{"formula": "the transition state for diffusion of O into the Pd(111) surface", "case": "the most weakly bound atom of an adsorbed layer of 5.0 O atoms/nm² (3 per cell), with the others left on the surface, between its most stable site up to 2.15 Å deep and that 2.15 to 4.3 Å deep", "xc": "rev-vdW-DF2", "max. host atom displacement (combined effect of all O in the cell) [Å]": 0.30, "lattice distortion energy of the host per cell, induced by all O atoms together [eV]": 1.63}
{"formula": "CH3CH2I(ad) → C2H5(ad) + I(ad) on EtCp/Mo(110) (EtCp precoverage 2.3 × 10¹⁴ cm⁻²)", "case": "periodic surface cell of 1.75 square nanometres", "xc": "rev-vdW-DF2", "remark": "not checked against measurements", "reaction energy for separately adsorbed reactants and products [eV]": -1.89}
{"formula": "monoclinic HfO2", "sg": "P21/c", "case": "Al on Hf's site next to interstitial Li, charge +1, spin 1/2, about C1 symmetry, nucleus: Al with 5 O at 1.82 to 1.95 Å and 1 Li at 2.41 Å, part of the defect, 1.9 Å from the atom with the most spin", "xc": "r2SCAN on HSE06 geometries", "remark": "the isotropic part lacks core polarization", "²⁷Al Fermi contact coupling A_iso [MHz]": -11.9, "axial part b of the aluminum-27 hyperfine interaction (A∥ = A_iso + 2b) [MHz]": 0.66}
{"formula": "bare Ag(111) surface", "case": "ordered monolayer of the carboxylic acid C7HF5O2 (R-COOH → RCOO* + ½ H2, R = pentafluorophenyl), 3.97 × 10¹⁴ molecules/cm², 2 per cell", "xc": "r2SCAN+rVV10 on rev-vdW-DF2 geometries", "remark": "this kind of calculation missed its lab check; such changes were mostly too negative", "work function change upon coating [eV]": 1.09}
{"formula": "the reaction AlH3(N(CH3)3)* → AlH3* + N(CH3)3* on Al-terminated Al3Ti(110) precovered with 17.9 Ti per nm²", "case": "1.4 nm² cell", "xc": "r2SCAN+rVV10//rev-vdW-DF2", "remark": "the same calculation in rev-vdW-DF2 missed its lab check on clean surfaces' barriers; may include the slab's own magnetism; the program warned about an electronic state; an adsorbed state may be short-lived; it may split as it lands; the surface itself rearranges; further bonds break past the saddle", "intrinsic activation energy of the surface step, from the adsorbed reactant [eV]": 0.86}
{"formula": "diffusion of the interstitial O along the coincidence interface of tetragonal MoSi2(110) with Ti(0001)", "case": "4:9 coincidence cell, rotation angle 0.1°, Ti strained by 2.8% and 2.5%", "xc": "PBEsol", "remark": "the same calculation in r2SCAN missed its lab check; an idealized interface; the defect probably lies lower away from the interface", "migration energy along [-111] [eV]": 1.62, "migration barrier in the plane, perpendicular to [-111] [eV]": 1.62, "lowest-direction migration energy relative to bulk [eV]": 0.75, "migration barrier in the easiest direction minus the bulk's, plus the segregation energy [eV]": -4.79}
{"formula": "Pd2Al3", "sg": "P-3m1", "case": "free-standing 0.44 nm diameter [0001] nanowire, 5 atoms per repeat, as Al3Pd2, 300 K, current along the wire", "xc": "RPBE on rescaled r2SCAN geometries", "remark": "not checked against measurements", "ballistic quantum conductance at ΔEF = -0.2 eV [G₀]": 1.92, "ballistic quantum conductance at ΔEF = -0.1 eV [G₀]": 1.25, "ballistic quantum conductance at ΔEF = +0.1 eV [G₀]": 1.92, "ballistic quantum conductance at ΔEF = +0.2 eV [G₀]": 1.84}
{"formula": "polar Pca2₁ ZrO2 containing La on 6.25% of cation sites together with compensating O-site vacancies on 1.56% of O sites", "case": "on a (111) polar-phase template at +2% epitaxial strain, in its own energetically favored orientation, one Zr30La2O63 quasirandom configuration", "xc": "PBEsol", "remark": "not checked against measurements", "total energy relative to the ferroelectric orthorhombic (Pca2_1) film [meV per formula unit]": 0.0}
{"formula": "transition state for N penetration into the W(100) surface", "case": "N at 1.2 at./nm², between its strongest binding sites 0 to 2.15 Å and 2.15 to 4.3 Å under the surface", "xc": "rev-vdW-DF2", "ν⊥(N) (lower of two modes perpendicular to the path, fixed host) [1/cm]": 551, "vibrational wavenumber of N in the frozen host (upper of two modes normal to the path) [1/cm]": 762}
{"formula": "Ti2AlC", "sg": "P63/mmc", "case": "Sn migration by the vacancy mechanism, on Al's site, paired with a vacancy of Al", "xc": "optB86b-vdW on r2SCAN geometries", "remark": "the same calculation in r2SCAN missed its lab check", "extrinsic diffusion activation energy (fixed vacancy concentration) [eV]": 0.68}
{"formula": "monoclinic ZrO2", "sg": "P21/c", "case": "Ca on Zr's site next to Ti on Zr's site, charge -1, spin 1/2, about C1 symmetry, nucleus: Ca with 7 O at 2.20 to 2.56 Å, part of the defect, 4.54 Å from the atom with the most spin", "xc": "HSE06", "remark": "this charge is never the stable one; the isotropic part lacks core polarization", "smallest-magnitude principal value of the ⁴³Ca hyperfine tensor [MHz]": -2.47, "⁴³Ca principal hyperfine constant A2 (middle in magnitude) [MHz]": -2.47, "Ca-43 hyperfine principal value with the largest modulus [MHz]": -4.74}
{"formula": "single Sn adatom on clean α-Al2O3(0001)", "xc": "HSE06+D3(BJ)//r2SCAN+rVV10", "remark": "the same calculation in r2SCAN+rVV10 missed its lab check on metal adatoms", "adsorption energy referenced to the isolated gas-phase atom (negative if bound) [eV]": -1.921}
{"formula": "amorphous Ga-Zn mixed oxide with a molar Ga-to-Zn ratio of 1:2", "case": "metal with a share of the trapped electrons at an O vacancy (charge 0)", "xc": "HSE06 ΔSCF on r2SCAN geometries", "remark": "not checked against measurements; a learned potential made the glass; some sites include a lasting rearrangement of the glass", "Ga 2p BE shift vs. the defect-free film's Ga mean (average of 27 Ga sites) [eV]": -0.39, "min. ΔBE(Ga 2p) (27 Ga sites, vs. mean Ga BE of the defect-free film) [eV]": -1.18, "maximum ΔEB(Ga 2p) over 27 Ga-occupied sites, referenced to the mean for Ga in the defect-free film [eV]": 0.05, "1σ width of the Ga 2p core-level shift (CLS) distribution for the 27 sites where that species is Ga [eV]": 0.31, "Ga 2p BE shift vs. the defect-free film's Ga mean (average of the 24 sites with 3 O as bonded neighbors) [eV]": -0.43, "Ga 2p BE shift vs. the defect-free film's Ga mean (average of the 3 sites with 4 O as bonded neighbors) [eV]": -0.05}
{"formula": "interstitial H near the interface of pseudomorphic Ge on Si(001)", "case": "d = 4.1 Å into Si from interface 1, 2-fold Si coordination for q = +1, 1-fold for q = -1", "xc": "HSE06", "remark": "one site in one model; shallow levels aren't counted", "defect charge stable across the Ge bandgap [e]": -1}
{"formula": "an O vacancy near the interface of SiO2 on relaxed Si0.25Ge0.75(001)", "case": "5.4 Å into the amorphous SiO2 from interface 1, total charge 0, reaction: Si-Si + H2 → Si-H + H-Si", "xc": "HSE06", "remark": "one path at one site in one model; not checked against measurements", "activation energy of the forward reaction [eV]": 2.18, "ETS − EFS [eV]": 3.28, "ΔE = E_final − E_initial [eV]": -1.10}
{"formula": "HfSiO4", "sg": "I4_1/amd, no. 141", "case": "Ti_Hf–V_O center, charge -1, spin 1/2, about Cs symmetry, nucleus: O with 1 Si at 1.61 Å, 1 Ti at 2.13 Å and 1 Hf at 2.20 Å, 2.13 Å from the atom with the most spin, mean of 2 alike", "xc": "DD-PBE0 on HSE06 geometries", "remark": "the sign means little, as η is near 1", "¹⁷O CQ [MHz]": 2.99}
{"formula": "ordered Hf0.5Zr0.5O2", "sg": "Pc, no. 7", "case": "La_Zr defect, spin magnetic moments of 2 and 1 μB in charge states +1 and 0, respectively", "xc": "DD-r2SCAN", "remark": "the same atoms are lower as another defect", "ΔQ in the one-dimensional configuration coordinate diagram (+1/0) [amu^½ Å]": 3.00, "largest atomic displacement between the +1 and 0 charge states [Å]": 0.20}
{"formula": "amorphous Ga-Zn mixed oxide with a molar Ga-to-Zn ratio of 1:1", "case": "O atom (bonded to 1 Ga and 2 Zn; 2.82 Å from the defect) at an O vacancy holding two H (charge 0; as two H on metals; the missing O was bonded to 2 Ga and 1 Zn; nearest metals Ga at 1.7 Å, Ga at 2.9 Å, Ga at 3.1 Å, Zn at 3.6 Å and Ga at 3.7 Å)", "xc": "HSE06 on r2SCAN geometries", "remark": "such values missed their lab check; a learned potential made the glass; includes a lasting rearrangement of the glass", "¹⁷O C_Q [MHz]": 5.44}
{"formula": "a-In2O3", "case": "In atom (bonded to 6 O; 2.58 Å from the defect) at two interstitial H from a split H2 (charge 0; as one H on metal and a hydroxyl; the metals nearest to either H are In at 1.9 Å, In at 2.1 Å, In at 2.6 Å, In at 2.6 Å and In at 3.1 Å)", "xc": "r²SCAN", "remark": "not checked against measurements; a learned potential made the glass; includes a lasting rearrangement of the glass; with the core hole its sign may differ", "initial-state In 1s core-level binding energy shift relative to the In average in the defect-free film [eV]": -0.39, "initial-state In 1s core-level binding energy shift relative to the same atom in the defect-free structure [eV]": -0.16}
{"formula": "wurtzite BeO", "case": "Pt_i defect", "xc": "r²SCAN", "remark": "the spin is unsure; a lower state may be missing", "unpaired-spin count for q = +4": 0.0, "unpaired-spin count for q = +3": 1, "unpaired-spin count for q = +2": 0.0, "unpaired-spin count for q = +1": 1, "unpaired-spin count for q = 0": 0.0, "unpaired-spin count for q = -2": 0.0}
{"formula": "α-cristobalite SiO2(101) with 4.9 single silanols per nm²", "case": "reaction O-ZnMe* + H → O-Zn* + CH4 (ligand's removal by a hydrogen atom; following O-H* + ZnMe2 → O-ZnMe* + CH4; the grafted Zn is bonded to one O of the surface), 1.63 nm² cell", "xc": "HSE06-D3(BJ)//r2SCAN+rVV10", "remark": "not checked against measurements", "precursor-state adsorption energy before reaction (negative = bound) [eV]": 0.00, "overall reaction energy, from separated reactants to separated products [eV]": -1.43, "E_rxn with the gaseous product still adsorbed, relative to the separated reactants [eV]": -1.58, "desorption energy of the volatile product [eV]": 0.15}
{"formula": "subsurface interstitial O under the Si-terminated PtSi(011) surface", "case": "axes b < a < c, the most weakly bound atom of an adsorbed layer of 5.1 O atoms/nm² (4 per cell), with the others left on the surface, most stable site 2.37 to 4.73 Å deep", "xc": "rev-vdW-DF2", "remark": "this method missed its lab check on pure metals; the layer reconstructs the surface, and other reconstructions may be lower; a host atom moved far off its site", "energy relative to adsorbed O [eV]": 2.73}
{"formula": "Ta", "sg": "Im-3m", "case": "Ir migration by the interstitial mechanism", "xc": "r²SCAN", "QB(Ir, TS) from Bader charge analysis [e]": -1.93, "μ(Ir) at the transition state [Bohr magnetons]": 0, "saddle-point relaxation volume [Å^3]": 24.5, "shortest Ir-Ta interatomic distance at the saddle point [Å]": 2.35}
{"formula": "the first transition state in the aqueous cleavage of the Ge-O bond of Ge(GeH3)2(OH)-OGeH3 (a cluster model of germanium's native oxide) by F⁻", "case": "3 further explicit waters, etchant at 1 mol/L, associative path; at this point: Ge-F forms", "xc": "ωB97M-V/SMD//B3LYP-D4", "Wiberg index of the scissile Ge–O bond to the leaving group": 0.69, "intrinsic atomic orbital partial charge on the central germanium atom [e]": 0.92, "net atomic charge of the leaving O from IAO population analysis [e]": -0.93, "Wiberg bond order of the Ge–F bond being formed": 0.11}
{"formula": "clean Cu(111)", "case": "reaction SiCl4 → SiCl3* + Cl* (dissociative adsorption), 0.88 nm² simulation cell", "xc": "RPBE//r2SCAN+rVV10", "remark": "not checked against measurements", "precursor-state adsorption energy before reaction (negative = bound) [eV]": 0.35, "energy change on going from the separated reactants to the product [eV]": 0.32}
{"formula": "anatase-type TiO2 with a clean exposed (101) plane", "case": "ordered monolayer of the carboxylic acid C13H23F3O2 (R-COOH → RCOO* + H*, R = 12,12,12-trifluorododecyl, H* on a surface anion), 2.58 × 10¹⁴ molecules/cm², 1 per cell", "xc": "BEEF-vdW on rev-vdW-DF2 geometries", "remark": "not checked against measurements", "ΔE_rxn per molecule (vs uncoated surface + gas, negative if favourable) [eV]": -1.82}
{"formula": "zinc-blende GaAs", "sg": "F-43m", "case": "interstitial B, charge -1, no free-carrier scattering, 1e20 defects/cm³", "xc": "r2SCAN + T-matrix and Boltzmann transport", "remark": "this method missed its lab check on dopants that give free carriers; the defect's scattering is probably a little low", "avg. phonon-defect relaxation rate 1/τ_def (f = 0.5 THz) [ns⁻¹]": 0.27, "avg. phonon-defect relaxation rate 1/τ_def (f = 1 THz) [ns⁻¹]": 7.7, "avg. phonon-defect relaxation rate 1/τ_def (f = 1.5 THz) [ns⁻¹]": 86, "avg. phonon-defect relaxation rate 1/τ_def (f = 2 THz) [ns⁻¹]": 110, "avg. phonon-defect relaxation rate 1/τ_def (f = 3 THz) [ns⁻¹]": 120, "avg. phonon-defect relaxation rate 1/τ_def (f = 4 THz) [ns⁻¹]": 77}
{"formula": "amorphous In-Ga-Zn oxide (In:Ga:Zn = 3:2:1)", "case": "In atom (bonded to 5 O at 2.06 to 2.32 Å) (the lower in coupling of 2 such), defect-free, quenched sample 7", "xc": "HSE06 on r2SCAN geometries", "remark": "such values missed their lab check, which had only other elements; a learned potential made the glass", "¹¹⁵In nuclear quadrupole coupling constant (C_Q) [MHz]": -364}
{"formula": "amorphous In-Zn mixed oxide with a molar In-to-Zn ratio of 1:5", "case": "O atom (bonded to 4 Zn; 3.07 Å from the defect) at interstitial H (charge -1; as a hydroxyl; nearest metals Zn at 2.4 Å, Zn at 2.5 Å, Zn at 2.7 Å, Zn at 2.8 Å and In at 2.8 Å)", "xc": "LAK on r2SCAN geometries", "remark": "such values missed their lab check; a learned potential made the glass; it may ionize in a larger cell; metals trap two of the electrons, and in HSE06 such forms are almost never as stable as charge +1; includes a lasting rearrangement of the glass", "¹⁷O C_Q [MHz]": -2.48}
{"formula": "AlH–F bond-breaking step AlHF* → AlH* + F* on Al-terminated D023-ZrAl3(110)", "xc": "r2SCAN+rVV10//rev-vdW-DF2", "remark": "the same calculation in rev-vdW-DF2 missed its lab check", "intrinsic activation energy of the surface step, from the adsorbed reactant [eV]": 0.50}
{"formula": "beta-Ga2O3", "sg": "C2/m, no. 12", "case": "Ca_Ga–V_O center, O site with 3 Ga neighbours at a mean 1.91 Å and Ga site with 6 O neighbours at a mean 2.00 Å, magnetic moment 1 μ_B at q = 0 and 0 μ_B at q = -1, metastable configuration at q = -1", "xc": "HSE06", "remark": "one charge is never the lowest (negative U)", "ΔQ in the one-dimensional configuration coordinate diagram (0/-1) [amu^½ Å]": 4.36, "largest atomic displacement between the 0 and -1 charge states [Å]": 0.34}
{"formula": "reaction IrF6* → IrF5* + F* on Si-terminated IrSi(011) (axes b < a < c) precovered with 7.6 CH3 per nm²", "case": "periodic surface cell of 1.57 square nanometres", "xc": "optB88-vdW//rev-vdW-DF2", "remark": "the same calculation in rev-vdW-DF2 missed its lab check on clean surfaces' barriers; the layer rearranges into a higher form than its reference, and a lower one may exist; any barrier to entering the layer is left out", "transition-state energy relative to the gas-phase reactant [eV]": -2.93}